Computed values

[r2SCAN+D3(BJ)] Au2BrI (space group Cmme): cell parameter a = 5.944 Å, unit-cell edge length b = 6.065 Å, cell parameter along the c axis = 13.29 Å
[GGA-PBEsol] monoclinic Rb4K4Ag4AsP3 (space group Cm, no. 8): effective mass of electrons = 0.35 m0
[PBEsol+DMFT] tetragonal MnAuAg (space group I4mm, no. 107): max. long-lived d moment (PM state) = 3.892 μB, highest instantaneous on-site magnetic moment of the d electrons = 3.971 μB
[rev-vdW-DF2] tetragonal MoRh4 (space group I4/m, no. 87), (110) slab, film thickness 4.3 Å (remark: doubtful: it includes the strain energy of another functional's geometry): surface energy per unit area = 3.01 J/m2
[LDA] tetragonal ZrTiO4 (zirconium titanate) (space group P-42_1m, no. 113), (100) slab, film thickness 7.1 Å: E_vac − E_CBM = 5.17 eV
[HSE06] tetragonal LiCaAs (space group P4/nmm, no. 129): computed largest gap near EF = 1.671 eV, computed occupied-unoccupied gap = 1.671 eV
[LDA] TiPdNi2Ge2 (space group P4mm): D(E) averaged from about 0.4 eV below to about 0.4 eV above EF = 0.944 states/eV per atom, largest on-site spin moment = 0.000 μB
[HSE06] Sc4SnBiN2 (space group P-6m2), neutral Sn-on-Sc antisite (site 1 of 2), 32-atom cell: D(E) averaged from about 0.4 eV below to about 0.4 eV above EF = 0.361 states/eV per atom
[r²SCAN] tetragonal TaW2Mo5 (space group I4/mmm, no. 139), neutral Mo-on-W antisite (Mo_W), simulation box of 32 atoms: D(E) averaged from about 0.4 eV below to about 0.4 eV above EF = 0.464 states/eV per atom
[SCAN+rVV10] trigonal InAl3PAs3 (space group P3m1, no. 156), neutral As vacancy (V_As) (site 2 of 3), 32-atom cell, chemical potentials of the pure elements (remark: doubtful: it includes the strain energy of another functional's geometry): defect formation energy = 4.32 eV
[BEEF-vdW] hexagonal BaRh2In (space group P6_3/mmc, no. 194), (10-10) slab, film thickness 4.0 Å (remark: doubtful: it includes the strain energy of another functional's geometry): surface energy per unit area = 1.00 J/m2
[r²SCAN] monoclinic CaAl2O4 (monocalcium aluminate) (space group P2_1/m, no. 11), Ca-site Ta (Ta_Ca), site fraction 1/4: total spin magnetic moment of the cell = 1 μB, largest on-site spin moment = 0.622 μB
[HSE12s] Ta8Ir (space group I4/mmm), (110) surface, 13.7 Å film: WF = 4.94 eV
[r2SCAN+SOC] D024 TiPt3 (space group P6_3/mmc, no. 194), Pt-site Cd (Cd_Pt) (site 2 of 2), Cd doping level: 8.33%: D(E) averaged from about 0.4 eV below to about 0.4 eV above EF = 0.610 states/eV per atom
[r²SCAN] TiCo2Al, (100) film, about 9 Å thick (on the ordered crystal's own axes), with Ni for the outermost Al (remark: doubtful: the cells may be in different spin or electronic states, so their differences needn't come from the stated change): D(E) averaged from about 0.2 eV below to about 0.2 eV above EF = 0.659 states/eV per atom
[r²SCAN] orthorhombic SrCaAl4O8 (space group Imm2, no. 44), O-site F (F_O) (site 1 of 3), site fraction 1/24: energy of substitution = 2.58 eV
[HSEsol] hexagonal Co3N (tricobalt nitride) (space group P6_322, no. 182): largest on-site spin moment = 1.462 μB
[r²SCAN] tetragonal Cu2ZnAlSe4 (space group I-42m, no. 121), neutral Zn vacancy (V_Zn), simulation box of 32 atoms: D(E) averaged from about 0.4 eV below to about 0.4 eV above EF = 0.580 states/eV per atom
[BEEF-vdW] Sc2HfNiCu2Al3 (space group Cm), neutral Ni-on-Cu antisite, 27-atom cell: D(E) averaged from about 0.4 eV below to about 0.4 eV above EF = 0.583 states/eV per atom
[PET-OMat-S (machine-learned potential)] monoclinic In2AlP3 (space group P2_1, no. 4), neutral In vacancy (V_In) (site 1 of 2), 24-atom cell, chemical potentials of the pure elements: defect formation energy = 4.07 eV
[WC] tetragonal BeCd3S4 (space group I-42m, no. 121) (remark: doubtful: it includes the strain energy of another functional's geometry): formation enthalpy = -0.73 eV atom⁻¹
[r²SCAN] ZrCo2Al (space group Fm-3m), Ge substituting for Al, 1 in 8: D(E) averaged from about 0.4 eV below to about 0.4 eV above EF = 0.402 states/eV per atom, degree of spin polarisation around EF = 62.15 %, total spin magnetic moment of the cell = 9 μB, largest on-site spin moment = 0.883 μB
[GGA-PBEsol] La2NiCuGe2 (space group P-6m2): bulk elastic modulus = 90 GPa
[r²SCAN] triclinic Cu3Nb2O8 (space group P-1, no. 2), Nb-site Ge (Ge_Nb), site fraction 1/4 (remark: not the ground state; doubtful: the average over energy may be far from the value at the Fermi level itself, and can even change the other way): D(E) averaged from about 0.4 eV below to about 0.4 eV above EF = 0.188 states/eV per atom, degree of spin polarisation around EF = 4.22 %
[PBEsol+D3(BJ)] tetragonal NaGaGeO4 (space group I-4, no. 82), Ga-site Al (Al_Ga), site fraction 1/5 (remark: doubtful: it includes the strain energy of another functional's geometry): energy of substitution = -2.87 eV
[HISS] orthorhombic Ag2GeS2Te (space group Imm2, no. 44), (100) slab, film thickness 6.2 Å: E_vac − E_CBM = 4.39 eV
[r²SCAN] trigonal NiCuAl3 (space group P3m1, no. 156), Ni-site Fe (Fe_Ni), Fe doping level: 25%: D(E) averaged from about 0.4 eV below to about 0.4 eV above EF = 0.251 states/eV per atom
[GGA-PBEsol] tetragonal WPt6Au (space group P4/mmm, no. 123), Au-site Cu (Cu_Au), site fraction 1/4: D(E) averaged from about 0.4 eV below to about 0.4 eV above EF = 0.738 states/eV per atom
[HSE06] rhombohedral Ti2TaMo2 (space group R-3m, no. 166), (0001) slab, film thickness 13.9 Å: computed band gap Eg = 0.00 eV
[WC] Cs3RbNa2As2 (space group P3m1) (remark: doubtful: it includes the strain energy of another functional's geometry): mixing energy relative to Rb2NaAs and Cs2NaAs in the P63/mmc structure = 2.510 meV per atom
[vdW-DF3-opt2] hexagonal Ca2PdAl3 (space group P6_3/mmc, no. 194), (10-10) slab, film thickness 9.7 Å: WF = 3.23 eV
[HSE06] rutile magnesium fluoride, (110) slab, film thickness 13.1 Å: computed band gap Eg = 8.25 eV [experimental value: bulk MgF2 (P42/mnm): optical gap = 11.8 eV (single crystal)]